First-principles data

With HSE06 on r2SCAN geometries, we obtain for a Ga atom (neighbours O at 1.82, 1.86 and 1.87 Å; nearest metal Ga at 3.13 Å; 1.76 Å from the defect) with the most spin in its sphere at an O vacancy with one H 2.3 Å away (charge 0; as H on metal; the missing O was bonded to 3 Ga; the metals nearest to the vacant site are Ga at 1.8 Å, Ga at 2.0 Å, Ga at 2.2 Å, Ga at 3.1 Å and Zn at 3.4 Å) in amorphous GaZnO_x (Ga/Zn = 5/1) (remark: not checked against measurements; a learned potential made the glass; this method's Ga and In couplings were 30 to 70% too small in two measured radicals; the isotropic part lacks core polarization; this form is never the stable one in HSE06) an isotropic ⁶⁹Ga hyperfine interaction A_iso of 1977 MHz, a principal ⁶⁹Ga hyperfine coupling constant of smallest magnitude of 1898 MHz, an intermediate-magnitude principal component of the gallium-69 hyperfine interaction of 1899 MHz and a largest-magnitude principal value of the ⁶⁹Ga hyperfine tensor of 2133 MHz.